[DFT (r2SCAN)] SnRu2Sm2 (No. 15): formation energy per atom = -0.51 eV atom⁻¹
[DFT (r2SCAN)] Ti36Si17BiN18 (P-6m2): formation energy per atom = -1.28 eV atom⁻¹
[DFT (r2SCAN)] PtCuAl4 (P4/mmm): formation energy per atom = -0.59 eV atom⁻¹
[DFT (r2SCAN)] NiLa2Si (No. 11): formation energy per atom = -0.58 eV atom⁻¹
[DFT (r2SCAN)] Al2Zn4CuLiO8 (No. 6): formation energy per atom = -2.07 eV atom⁻¹
[DFT (r2SCAN)] ZrTeF2 (No. 129): formation energy per atom = -2.82 eV atom⁻¹
[DFT (r2SCAN)] KTe4 (No. 14): formation energy per atom = -0.42 eV atom⁻¹
[r²SCAN+rVV10] Sr3AlN3 (P21/c): formation energy per atom = -1.07 eV atom⁻¹